{"formula": "YNbPt2Sn2", "sg": "Pmn21", "xc": "r2SCAN", "calculated minimum vertical band gap in the presence of SOC [eV]": 0.95}